First-principles data

Y$_{3}$Sb$_{2}$S [P$\bar{3}$m1, #164]; DFT-r2SCAN; modulus of rigidity (G) 45 GPa; E-modulus 112 GPa